Simulation summary

Crystal, Space group, System, Method, Result
VTa2HfC3, "R3m, no. 160", -1% equibiaxial strain in (0001), BEEF-vdW, "density of states within about 0.2 eV of the Fermi level 0.734 states/eV per atom; energy relative to the unstrained cell 3.294 meV/atom; mean in-plane stress, positive in tension -4.475 GPa"
AuYSTe, "R-3m, no. 166", in the LaAuSTe lattice, vdW-DF-cx, density of states within about 0.2 eV of the Fermi level 0.022 states/eV per atom
SnCuNi2, "P4/mmm, no. 123", -, PBEsol, density of states within about 0.2 eV of the Fermi level 0.544 states/eV per atom; mean Fermi velocity 4.704 10⁵ m/s; shear modulus (Hill average) 67.79 GPa; Young's modulus (Hill average) 179.8 GPa; elastic constant C11 239.9 GPa; elastic constant C12 129.6 GPa
rutile iridium oxide, -, -, mBEEF, density of states within about 0.2 eV of the Fermi level 0.476 states/eV per atom